{"formula": "K2ThAu2Te4", "sg": "C2/m", "xc": "r²SCAN", "hole conductivity effective mass (directional harmonic mean) [mₑ]": 0.317}
{"formula": "MgFeO2", "sg": "P4/mmm", "xc": "r²SCAN", "remark": "doubtful: the run may have ended in a false, metastable or unconverged electronic or spin state", "ΔE_f [eV per atom]": -2.04}
{"formula": "AlGaBP₃", "sg": "P3m1", "xc": "r²SCAN", "softest optical mode frequency at q = 0 (negative if unstable) [cm⁻¹]": 90.61, "mean phonon thermal conductivity κ_ph at a temperature of 300 K [W/(m·K)]": 26.54, "in-plane (⊥ c) lattice thermal conductivity at 300 K [W/(m·K)]": 28.21, "κ_L along the c axis at 300 K [W/(m·K)]": 23.20, "κ_l,avg (300 K, no isotope scattering) [W/(m·K)]": 27.21}
{"formula": "NaZn2GaO4", "sg": "I-42m", "xc": "HSE", "ρ_calc [g cm⁻³]": 4.825, "mean NN distance [angstrom]": 1.934, "a [angstrom]": 4.812, "lattice parameter c [angstrom]": 8.545, "avg. distance from Zn to its 4 NNs [angstrom]": 1.993}